Simulation summary

r2SCAN gives Hf (Cmcm) an elastic constant (C11) of 240 GPa, an elastic constant (C12) of 44.3 GPa, an elastic constant (C13) of 55.5 GPa, an elastic constant (C22) of 185 GPa, an elastic constant (C23) of 93.3 GPa and an elastic constant (C33) of 165 GPa.
r2SCAN predicts that Sn10Y11 (I4/mmm) has a nearest neighbours (Sn–Sn) of 2.89 Å and a nearest neighbours (Y–Sn) of 2.92 Å.
r2SCAN+rVV10 predicts that C12H7Br3O (P-1) has a distance to the next valence band of 0.01 eV.
r2SCAN predicts that La2RhB10 (Pbam) has a states at the Fermi level of 0.18 per eV per atom.
r2SCAN+rVV10 predicts that YKRb2Cl6 (P21/c) has an electron density of states mass of 5.6 m_e, an effective density of conduction states at 300 K of 3.3e+20 per cm³, a distance to the next conduction band of 0.00 eV, a hole mass of 21 m_e, a hole density of states mass of 20 m_e and an effective density of valence states at 300 K of 2.2e+21 per cm³.
r2SCAN predicts that MgRu4Sn6 (I-42m) has a states at the Fermi level of 0.48 per eV per atom.
r2SCAN+U predicts that PdFeRbF6 (P312) has a volume of 17.7 Å³/atom.
r2SCAN predicts that MnZn2AgSe4 (I-42m) has an electrons per atom (filled shells, Se 4p) of 5.0 and a band centre from the Fermi level (filled shells, Se 4p) of -2.74 eV.
r2SCAN+U gives Ti4CeSr3O12 (Pm) a resistivity times mean free path along worst axis of 43.4 ×10⁻¹⁶ Ω m² and a spin polarisation of current of 100 %.
r2SCAN predicts that PtFeMg4La2 (Amm2) has an electrons per atom (filled shells, La 5d) of 2.8, a band centre from the Fermi level (filled shells, La 5d) of -1.80 eV, an electrons per atom (filled shells, La 4f) of 0.2, a band centre from the Fermi level (filled shells, La 4f) of -1.43 eV, an electrons per atom (filled shells, Fe 3d) of 6.8 and a band centre from the Fermi level (filled shells, Fe 3d) of -2.34 eV.
r2SCAN gives CoHfBN (P4/nmm) a nearest neighbours (B–N) of 1.52 Å, a nearest neighbours (Co–B) of 2.02 Å and a nearest neighbours (Hf–N) of 2.21 Å.
r2SCAN predicts that ZrCuSr2S5 (Cmc21) has an energy of formation of -1.73 eV/atom.